crystal & symmetry & case & functional & remark & ΘD (elastic) [K] & expt. \\
\hline
rock-salt cadmium sulfide & - & - & DFT-PBEsol & - & 309.4 & CdS (P63mc): Debye temperature = 216 K (calorimetric, low-temperature limit, T = 0; Mn impurity present) \\
SrZnF₄ & Cmc2₁ & - & DFT-PBEsol & - & 334.8 & - \\
GaAl₂P₃ & I-4m2 & on the lattice of GaAl2As3 & DFT-PBEsol & - & 473.4 & - \\
magnesium & C2/m & - & DFT-PBE & - & 400.9 & Mg (P63/mmc): Debye temperature = 400 K (low-temperature value) \\
chromium dihydride & Fm-3m & - & DFT-PBE & not the ground state & 799.4 & - \\
ordered Cd₀.₅Zn₀.₅Te & P3m1 & - & DFT-PBE & - & 173.9 & - \\
ordered In₀.₇₅Ga₀.₂₅Sb & Cm & - & DFT-PBE & doubtful & 195.0 & - \\
Mn3Pt & Pm-3m & - & DFT-PBE & not the ground state & 538.3 & - \\
lithium indium oxide & R-3m & - & MACE-MPA-0 (machine-learned potential) & - & 407.9 & - \\
ordered Si₀.₅Ge₀.₅ & R-3m & - & DFT-r2SCAN & - & 474.2 & - \\
B2 CoFe & Pm-3m & - & DFT-PBE & - & 494.4 & - \\
marcasite-type iron diselenide & - & - & DFT-r2SCAN & - & 485.4 & Debye temperature = 366 K (calorimetric) \\